Computed values

We ran transition-state theory on optB88-vdW//r2SCAN+rVV10 on the reaction WOCl4 → WOCl3* + Cl* (with one of the surface's O pulled off it and onto the W in the product's settled form) on amorphous Al<sub>2</sub>O<sub>3</sub> film surface with an areal OH density of 7.2/nm² (1.11 nm² cell, gas at 10 Pa) (remark: r2SCAN+rVV10 missed its lab check on sticking probabilities; a higher saddle may lie on the way; includes a surface proton's move; one patch of a glass that a learned potential made; other bonds change too; the slab has a lower form; with estimated vibrations) and found that its decadic logarithm of the rate coefficient in s⁻¹ for reaction out of the adsorbed state at 250 °C is 6.0.
When the reaction Ti(CH3)2Cp2(g) + 7/2 [Al(N(CH3)2)3]2(g) → Al3Ti(s) + 2 Al(N(CH3)2)2(CH3)(g) + 2 AlCp(g) + 17 CH3NCH2(g) + 17/2 H2(g) is calculated with RPBE//rev-vdW-DF2 (remark: this method missed its lab check, putting depositions too far uphill), the reaction energy without zero-point or thermal corrections is 23.61 eV, the reaction free energy at 200 °C with each gas at 1 bar is 1.03 eV, the reaction free energy at 300 °C with each gas at 1 bar is -2.97 eV and the reaction free energy at 400 °C with each gas at 1 bar is -6.97 eV.
When a C–H defect pair (C<sub>Si</sub>–H<sub>i</sub>) in 4H-silicon carbide (P6<sub>3</sub>mc) (4H polytype, charge +1, Cs symmetry) is calculated with HSE06 at r2SCAN's lattice, the shortest H–C bond length at the defect (96-site supercell, single k-point) is 1.085 angstrom and the average distance between the defect C atom and 3 neighboring C atoms (96-site supercell, single k-point) is 1.530 angstrom.
When the second intermediate in the aqueous cleavage of the Si-O bond of Si(OSiH3)2(NH2)-OSiH3 (a cluster model of silicon oxynitride) by HF2⁻ (3 further explicit waters, etchant at 1 mol/L, associative path; at this point: adduct) is calculated with B3LYP-D4/C-PCM, the Si-O bond distance (bond to the leaving group) is 1.765 angstrom.